compound & symmetry & case & functional & remark & result & observed \\
\hline
AsPTe3 & C2/m & - & HSE06+D3(BJ) & - & theoretical minimum direct energy gap 0.246 eV & - \\
ZnSe & R3m & +1% biaxial strain in the (0001) plane & DFT-HSE06 & - & theoretical minimum direct energy gap 2.281 eV & unstrained ZnSe (zincblende, F-43m): band gap = 2.67 eV \\
BaCr₂O₅ & Pmmn & +1.5% uniaxial strain along [001] & DFT-r2SCAN & - & theoretical minimum direct energy gap 1.013 eV & - \\
NaLaTi₂O₆ & P4/mmm & +2% biaxial strain in the (100) plane & DFT-PBEsol & - & theoretical minimum direct energy gap 2.074 eV & - \\
TiSn2PtS8 & Cm & at 2 GPa & DFT-HSE06 & - & theoretical minimum direct energy gap 0.942 eV & - \\
Hg₂Cd₄S₃Se₃ & P3m1 & on the lattice of Hg2Zn4S3Se3 & DFT (LDA) & doubtful: the gap is so narrow that the bands may be crossed or inverted & theoretical minimum direct energy gap 0.079 eV & - \\
chalcopyrite ZnSiP₂ & I4̄2d & - & evGW0@r2SCAN & - & theoretical minimum direct energy gap 2.052 eV & smallest direct gap = 2.96 eV (298 K) \\
AlB₄N₅ & I4̄ & +3% uniaxial strain along [001], other dimensions held & DFT-r2SCAN & - & theoretical minimum direct energy gap 4.932 eV & - \\
C₄H₁₀N₂O₄ & P2₁/c & - & sX-LDA & doubtful: the result may have an error that comes from the set-up or the analysis & theoretical minimum direct energy gap 4.623 eV & - \\
Pb₂SnZn₂Se₅ & I4mm & - & DFT-HSE06 & - & theoretical minimum direct energy gap 1.311 eV & - \\
Au₂ZnSiS₄ & I4̄ & - & DFT-HSE06 & - & theoretical minimum direct energy gap 1.629 eV & - \\
TlMgSbBr₆ & P312 & - & DFT-r2SCAN & - & theoretical minimum direct energy gap 3.025 eV & - \\
SiGe5N8 & Pm & +1.8% shear strain between [001] and [010] & DFT-PBEsol & - & theoretical minimum direct energy gap 2.371 eV & - \\
ordered ZnS₀.₇₅Te₀.₂₅ & R3m & at 6 GPa & PBE0 & - & theoretical minimum direct energy gap 2.013 eV & - \\
In₃Ga₅As₇Sb & Pm & on the lattice of In3Ga5P7Sb & DFT-HSE06 & - & theoretical minimum direct energy gap 0.355 eV & - \\
La₂O₃ & Pnma & - & LDA (VWN) & - & theoretical minimum direct energy gap 2.646 eV & La2O3 (C-form, Ia-3): optical gap = 5.6 eV (film, onset of strong absorption, UV absorption edge) \\
Cu₄Zn₂SiGeS₈ & C2 & +3% uniaxial strain along [010], other dimensions held & DFT-PBEsol & - & theoretical minimum direct energy gap 0.799 eV & - \\
Li₂HPSe₄ & P1 & - & DFT-PBEsol & - & theoretical minimum direct energy gap 1.932 eV & - \\
CaHfNb₂O₈ & I4̄m2 & - & DFT-HSE06 & - & theoretical minimum direct energy gap 5.017 eV; median optical transition energy 9.969 eV & - \\
C₅FeS₅ & C2/c & - & CAM-B3LYP & - & theoretical minimum direct energy gap 5.760 eV & - \\
HfTi₂SiC₄ & P3m1 & - & DFT-HSE06 & - & theoretical minimum direct energy gap 1.606 eV & - \\
brookite (TiO₂) & - & +4.5% shear strain between [010] and [001] & SCAN & - & theoretical minimum direct energy gap 2.764 eV & unstrained TiO2 (brookite, Pbca): band gap = 3.2 eV (direct) \\
Ag₄AlGa₃Se₈ & C2 & on the lattice of Ag4AlGa3S8 & DFT-PBEsol & doubtful: the cells may differ in a second way, such as a distortion that only some of them made, so their differences needn't come from the stated change & theoretical minimum direct energy gap 1.120 eV & - \\
Mg₃Sn₂ZnO₆ & P4mm & at 4.5 GPa & DFT-r2SCAN & - & theoretical minimum direct energy gap 1.964 eV & - \\